Pd₃NiO₈ [No. 164], (0001) surface, ISPIN = 1 | DFT-r2SCAN | surface energy σ: 0.0 J m-2
ullmannite-type IrSbS, (110) surface | DFT-r2SCAN | surface energy σ: 1.6 J m-2
Sn₃Bi₂Te₆ [No. 12], (101̄) surface | r2SCAN+rVV10 | surface energy σ: 0.3 J m-2
Fe₂Se₃S [No. 4], (110) surface, ISPIN = 1 | r2SCAN+rVV10 (remark: may be polar) | surface energy σ: 1.3 J m-2
alpha-MoO3 [Pnma], (010) surface | DFT-r2SCAN | surface energy σ: 0.1 J m-2
Ni₃La₄O₁₀ [No. 139], (110) surface | DFT-r2SCAN | surface energy σ: 1.2 J m-2
Nb₃HfC₄ [No. 164], (101̄0) surface | DFT-PBEsol | surface energy σ: 2.5 J m-2
Zn2Pt3O8 [C2/m], (100) surface | DFT-r2SCAN | surface energy σ: 0.3 J m-2
SmHfZr₄GeNbO₁₆ [No. 3], (111̄) surface | DFT-r2SCAN | surface energy σ: 1.0 J m-2
SrSi₄O₉ [No. 188], (101̄0) surface | DFT-r2SCAN (remark: may be polar) | surface energy σ: 1.6 J m-2
RbHg3Cd3GeAs3S12 [R3], (10-11) surface | r2SCAN+rVV10 (remark: may be polar) | surface energy σ: 0.6 J m-2
Ca2Ta2O7 [Imma], (130) surface | DFT-r2SCAN (remark: perhaps lowered by a distortion) | surface energy σ: 1.3 J m-2
SOF₂ [No. 31], (101) surface | r2SCAN+rVV10 (remark: may be polar) | surface energy σ: 0.2 J m-2
AlRe3O12 [R3], (21-31) surface | DFT-r2SCAN (remark: may be polar) | surface energy σ: 0.4 J m-2
In₂BrCl₂ [No. 123], (100) surface | r2SCAN+rVV10 (remark: perhaps lowered by a distortion) | surface energy σ: 0.0 J m-2
Sn₇Te₃S₁₀Cl₈ [No. 1], (001) surface | r2SCAN+rVV10 | surface energy σ: 0.1 J m-2
TiCa₂O₄ [No. 139], (211) surface | DFT-r2SCAN | surface energy σ: 1.1 J m-2
Pb6ZrO8 [P21/c], (011) surface | DFT-r2SCAN | surface energy σ: 0.6 J m-2
ReTa₅Cs₆OCl₄F₃₀ [No. 1], (111) surface | r2SCAN+rVV10 (remark: perhaps lowered by a distortion) | surface energy σ: 0.2 J m-2
La3Cu3BiSb3 [C2], (100) surface | DFT-r2SCAN (remark: may be polar) | surface energy σ: 1.0 J m-2
Mo₂GeAs [No. 187], (101̄0) surface | DFT-r2SCAN | surface energy σ: 2.1 J m-2
NiTaB₂ [No. 62], (113) surface, ISPIN = 1 | DFT-PBEsol | surface energy σ: 3.2 J m-2
Pd₅BaSb₄ [No. 85], (111) surface | DFT-r2SCAN | surface energy σ: 0.6 J m-2
Ru₃CoSb₉Te₃ [No. 148], (011̄2) surface, ISPIN = 1 | DFT-r2SCAN (remark: may be polar) | surface energy σ: 1.0 J m-2